transition-state theory on rev-vdW-DF2//r²SCAN+rVV10 (no better than guessing on published processes) gives the initial uptake of RuO4 with no inhibitor on bare Ru(0001) versus dried amorphous SiO2, with strained, exposed Si and 1.4 free OH per nm² (precursor at 10 Pa) (remark: this method missed its lab check on sticking probabilities; first steps on ideal surfaces, not a film's selectivity; one patch of a glass that a learned potential made; the limits are for a further step that takes 1 s or no time; the slab has a lower form; this approach missed its lab check on selectivity; uptake on Ru(0001) may be too high; uptake on dried SiO2 may be too high) a lower limit of log10 of the uptake rate on Ru(0001) over that on dried SiO2 (150 °C) of 0.0, a lower limit of log10 of the uptake rate on Ru(0001) over that on dried SiO2 (250 °C) of 0.0, a lower limit of log10 of the uptake rate on Ru(0001) over that on dried SiO2 (350 °C) of 0.0, a upper limit of log10 of the uptake rate on Ru(0001) over that on dried SiO2 (150 °C) of 9.6, a upper limit of log10 of the uptake rate on Ru(0001) over that on dried SiO2 (250 °C) of 11.0 and a upper limit of log10 of the uptake rate on Ru(0001) over that on dried SiO2 (350 °C) of 12.0.